First-principles data

Within PBEsol, ordered Sn0.75Si0.25C (P-43m, No. 215) is found to have a hole effective mass (harmonic mean over directions) of 0.523 m₀.
ZrSnS2Se2 (P3m1, No. 156) was studied in r²SCAN, where its hole effective mass (harmonic mean over directions) equals 0.353 m₀.
K4AlTaCl12 (R-3m, No. 166) (biaxially strained by +1.6% in the (10-10) plane) was studied in PBEsol, where its hole effective mass (harmonic mean over directions) equals 2.051 m₀, its E_strain equals -0.205 meV/atom and its ⟨σ∥⟩ (tension positive) equals 0.272 GPa.
Within PBE+U+D3, Cu2InAlO4 (C2/m) (remark: doubtful) is found to have a hole effective mass (harmonic mean over directions) of 2.610 m₀.
Within PBEsol, β-LaSc3B4O12 (R32, No. 155) ([1-100] axis strained by -3%, remaining dimensions unchanged) is found to have a hole effective mass (harmonic mean over directions) of 1.608 m₀, an E_strain of 9.171 meV/atom and a stress along the uniaxial loading direction (positive for tension) of -8.676 GPa.
Within PBEsol+D3(BJ), MgZn5O6 (R3, No. 146) is found to have a hole effective mass (harmonic mean over directions) of 0.604 m₀.
Within vdW-DF, scandium aluminate (ScAlO3) (R32, No. 155) (uniaxial strain ∥ [0001]: -1%) (remark: doubtful) is found to have a hole effective mass (harmonic mean over directions) of 1.264 m₀.
ordered HfSn0.5Si0.5O4 (I-4m2, No. 119) was studied in PBE, where its hole effective mass (harmonic mean over directions) equals 3.711 m₀.
Within r2SCAN+D3(BJ), moschelite (mercury(I) iodide) (I4/mmm, No. 139) is found to have a hole effective mass (harmonic mean over directions) of 0.587 m₀.
Zr2HfTiO8 (P1) (+0.5% biaxial strain in the (100) plane) was studied in LDA, where its hole effective mass (harmonic mean over directions) equals 2.752 m₀, its E_strain equals 0.585 meV/atom and its ⟨σ∥⟩ (tension positive) equals 1.994 GPa.
Within r2SCAN+D3(BJ), ordered In0.5Ga0.5Se (P-6m2, No. 187) (biaxially strained by +0.8% in the (0001) plane) is found to have a hole effective mass (harmonic mean over directions) of 0.278 m₀, an E_strain of 1.048 meV/atom and a ⟨σ∥⟩ (tension positive) of 0.786 GPa.
Within PBE+D3, Mg2Zn2SeTe3 (Pm) (+2% biaxial strain in the (001) plane) is found to have a hole effective mass (harmonic mean over directions) of 0.337 m₀.
Within LDA, gamma-P3N5 (Imm2) (-3.6% biaxial strain in the (001) plane, other dimensions held) is found to have a hole effective mass (harmonic mean over directions) of 1.009 m₀, an E_strain of 48.16 meV/atom and a ⟨σ∥⟩ (tension positive) of -24.95 GPa.
Y4S5O (Cm, No. 8) was studied in PBEsol, where its hole effective mass (harmonic mean over directions) equals 0.508 m₀.
gallium(III) nitride (GaN) was studied in PBEsol, where its hole effective mass (harmonic mean over directions) equals 0.408 m₀. Measurements on it find a hole mass of 0.6 m_e (300 K).
Within PBEsol, Sr3Zr2TiO9 (Cmmm, No. 65) is found to have a hole effective mass (harmonic mean over directions) of 1.396 m₀.